Calculated properties

Calculations on an As dangling bond (backed by one As, one Ga and one In) with added F near the interface of Al2O3 on As-terminated In0.5Ga0.5As(001) (0.9 Å into the In0.5Ga0.5As from interface 1, the upper As-terminated (001) face of In0.5Ga0.5As against Al2O3) with r2SCAN (remark: one site in one model; a lower structure may be missing; the passivant doesn't stay bonded at the defect; the defect moves or rebonds away from this site; the same calculation in HSE06 missed its lab check) yield a thermodynamic charge-state transition energy (-1/-2) from the valence band top of In0.5Ga0.5As of 0.13 eV.